Calculated properties

crystal  symmetry  system  method  remark  result
BaMnGa3  P4/mmm  Al substituting for Ga, 1 in 18  r²SCAN  doubtful: the k-mesh, or the interpolation on it, may be too coarse  lattice parameter a 4.833 Å; c 4.820 Å
AgGa2Al3  C2/m  -  r²SCAN  -  lattice parameter a 4.951 Å; lattice constant b 8.586 Å; c 9.411 Å; crystallographic density Dx 5.521 g cm⁻³; ⟨dNN⟩ 2.823 Å; cell angle beta (conventional cell) 99.20 °